First-principles data

crystal; symmetry; case; method; remark; result
Th₂Mn₆NiPtP₂₄; R3̄; -; r2SCAN meta-GGA; -; "density 6.01 g cm⁻³; energy relative to competing phases 45 meV/atom; E_coh 4.17 eV atom⁻¹"
Ni₃Si₂(100); Cmcm; NM calculation; r2SCAN meta-GGA; -; work function 4.92 eV
Hf₃Co₂Cu₂Sb₄(101); P4̄m2; NM calculation; r2SCAN meta-GGA; may be polar; surface energy 1.56 J/m²
AcPtSb(101̄3); P6₃/mmc; -; r2SCAN meta-GGA; -; surface energy 0.94 J/m²
Mg₂AlTi₉N₁₂; P2/m; -; r2SCAN meta-GGA; -; total magnetic moment per atom 0.00 Bohr magnetons per atom
Al2SbTe; P-3m1; temperature: 300; Boltzmann equation in r2SCAN+rVV10; -; "average κL at 300 K (BTE, r2SCAN) 14.24 W/(m K); lowest directional κL at 300 K (r2SCAN, phonon BTE) 1.82 W/(m K); κL,max/κL,min (r2SCAN+vdW, 300 K) 11.2; mean phonon Γ/ω (r2SCAN+vdW, 300 K) 0.6 %; Wigner coherence term as a fraction of the total lattice thermal conductivity at 300 K (r2SCAN, Boltzmann transport) 0.00 %"
SnAs; P63/mmc; temperature: 300; Boltzmann equation in r2SCAN+rVV10; without scattering by electrons; "average κ_lat (r2SCAN+vdW, 300 K) 15.8 W/(m K); lowest directional κL at 300 K (r2SCAN, phonon BTE) 2.46 W/(m K); lattice thermal conductivity anisotropy ratio κ_max/κ_min at 300 K (BTE, r2SCAN) 9.13"
IrTe₃(001); Pnnm; -; r2SCAN+rVV10; -; surface energy 0.65 J/m²
Ti₂CoRu₂IrAl₂; R3m; -; DFT (PBEsol); -; "density 9.42 g cm⁻³; energy relative to competing phases 7 meV/atom; electronic density of states at the Fermi level N(EF) 0.02 per eV per atom"
Sc₃ZnAl₇Ge(010); Cmcm; -; r2SCAN meta-GGA; -; surface energy 1.00 J/m²
MoO(OH); I4/m; -; r2SCAN+U; -; mean atomic volume 11.9 Å^3/atom
KCr(TeO₃)₂; R3; -; r2SCAN+U; -; "maximum local magnetic moment 2.44 μ_B; net magnetization 0.00 T; energy change from FM to the most stable non-FM ordering -2 meV per magnetic atom"